First-principles data

* NbPtSi (space group Pnma), (110) slab, film 4.9 angstroms in thickness: HSE06 calculated bandgap 0.00 eV
* LaScZrPt$_{2}$ (space group F222): MS-B86bl mean density of states in a window of roughly ±0.4 eV centred on E$_{F}$ 0.817 states/eV per atom
* WGe2 (space group I4/mmm), Cr substituting for Ge, 1 in 18: r²SCAN mean density of states in a window of roughly ±0.4 eV centred on E$_{F}$ 0.285 states/eV per atom, spin polarisation near the Fermi level 24.27 %, net spin magnetisation per cell 2.692 μ_B, maximum site-projected spin moment 3.164 μ_B
* CoNi$_{2}$, (0001)-oriented film, roughly 12 Å in thickness, a {111} face of the cubic parent, outermost nickel substituted with copper: PBEsol WF 5.06 eV
* MgCd$_{3}$Se$_{3}$Te (space group P3m1): HISS calculated bandgap 1.48 eV
* Hf$_{2}$S$_{3}$Se (space group P$\bar{3}$m1), two-dimensional structure, thickness 1 layer: LDA calculated min. direct gap 0.750 eV
* InNbO$_{4}$ (indium orthoniobate) (space group C2/m), (110) slab, film 11.1 angstroms in thickness: r²SCAN γ$_{surf}$ 0.76 J/m²
* TiNb$_{2}$TaC$_{4}$ (space group P4/mmm), neutral C vacancy (next to 4 Nb and 2 Ta), supercell size: 32 atoms, reference: pure elements: vdW-DF3-opt1 (remark: doubtful: it includes the strain energy of another functional's geometry) formation energy 0.39 eV
* L12 MnPt$_{3}$, substitutional Bi on the Mn site, sublattice concentration 1/8: PBEsol spin polarisation near the Fermi level 29.56 %, net spin magnetisation per cell 29.99 μ_B, maximum site-projected spin moment 3.827 μ_B
* Mg$_{4}$IrPtSi$_{2}$ (space group P$\bar{6}$m2): PBEsol (remark: without LO-TO splitting) highest phonon wavenumber at q = 0 (without LO–TO splitting) 362 cm-1
* La10Ge3As3 (space group P31m): HSE06 mean density of states in a window of roughly ±0.4 eV centred on E$_{F}$ 0.747 states/eV per atom
* Ba$_{2}$NF (space group R$\bar{3}$m), (10$\bar{1}$0) slab, film 5.7 angstroms in thickness: LDA WF 0.88 eV
* GaAlPSb (space group P3m1), neutral Al-on-Ga antisite (site 3 of 3), supercell size: 48 atoms, reference: pure elements: r²SCAN formation energy -0.13 eV
* La$_{2}$YRhPd$_{2}$Sn$_{3}$ (space group Amm2), (010) slab, film 6.5 angstroms in thickness: PBEsol mean density of states in a window of roughly ±0.2 eV centred on E$_{F}$ 0.943 states/eV per atom
* GeSi$_{3}$C$_{3}$Sn (space group P3m1): BLYP mean density of states in a window of roughly ±0.4 eV centred on E$_{F}$ 0.121 states/eV per atom
* K3MoO3F3 (space group R3), Ta substituting for Mo, 14.3% Ta: r²SCAN net spin magnetisation per cell 1 μ_B, maximum site-projected spin moment 0.334 μ_B
* Nb2CrFe3 (space group R-3m), neutral Cr vacancy, 24-atom cell: r²SCAN (remark: doubtful) average outward displacement of the defect's nearest neighbors -0.150 angstrom, maximum change in position of a host atom 0.170 angstrom
* Ga$_{2}$GeO$_{5}$ (space group Pnnm), substitutional Cd on the Ga site (6-fold site), sublattice concentration 1/8: PBEsol calculated ε(lowest unoccupied) − ε(highest occupied) 0.000 eV
* YSc2InN4 (space group C2/m), neutral N vacancy (next to 1 In, 4 Sc and 1 Y), 32-atom cell, from the pure elements: HSE06 (remark: doubtful: it includes the strain energy of another functional's geometry) formation energy 3.15 eV
* Sr$_{3}$AgIn, (001)-oriented film, thickness ≈ 11 Å, indexed as {110} in the underlying tetragonal cell, Sn substituted for the outermost In: r²SCAN (remark: doubtful) mean density of states in a window of roughly ±0.2 eV centred on E$_{F}$ 0.651 states/eV per atom
* YAu$_{3}$Ga$_{2}$ (space group C2/m), (110) slab, film 8.5 angstroms in thickness: PBEsol mean density of states in a window of roughly ±0.2 eV centred on E$_{F}$ 0.464 states/eV per atom
* BaScAuS3 (space group P21/m), neutral S vacancy (next to 1 Au and 2 Sc), 48-atom cell, from the pure elements: N12 (remark: doubtful: it includes the strain energy of another functional's geometry) formation energy 1.20 eV
* Mn$_{2}$CoO$_{6}$, two-dimensional structure: HSE06 electron affinity 6.68 eV
* PtPdTe$_{3}$Se, neutral Se vacancy in a sheet, 24-atom host supercell: r2SCAN+rVV10 (remark: doubtful) WF 5.51 eV
* W$_{2}$Pd (space group P4/nmm): PET-OMat-S (machine-learned potential) average volume per atom 15.8 Å^3/atom
* Hg$_{2}$TeBr$_{3}$ (space group P2$_{1}$/c): r2SCAN+D3(BJ) a-axis length 7.553 angstrom, b 10.03 angstrom, cell length c 11.63 angstrom
* AcIrH$_{6}$ (space group R$\bar{3}$m), substitutional Zr on the Ac site, sublattice concentration 1/4: HSE06 calculated widest band gap in the vicinity of the Fermi level 1.848 eV, calculated ε(lowest unoccupied) − ε(highest occupied) 0.000 eV, net spin magnetisation per cell 1 μ_B, maximum site-projected spin moment 0.631 μ_B
* ScRu$_{2}$Bi (space group Fm$\bar{3}$m), (110) slab, film 4.5 angstroms in thickness: PBEsol mean density of states in a window of roughly ±0.2 eV centred on E$_{F}$ 0.987 states/eV per atom
* MnFePdNi (space group P3m1): PBEsol (remark: doubtful) mean density of states in a window of roughly ±0.4 eV centred on E$_{F}$ 1.173 states/eV per atom, spin polarisation near the Fermi level 2.79 %, maximum site-projected spin moment 1.574 μ_B
* AgGeSiP$_{3}$ (space group Cm): r²SCAN average volume per atom 20.1 Å^3/atom
* KVS2O8 (space group C2/m), neutral Cu interstitial, 36-atom cell: r²SCAN maximum change in position of a host atom 0.561 angstrom
* CdHg$_{3}$ZnS$_{5}$ (space group Cm), neutral Hg vacancy (site 3 of 3), supercell size: 30 atoms, reference: pure elements: r2SCAN+rVV10 formation energy 2.64 eV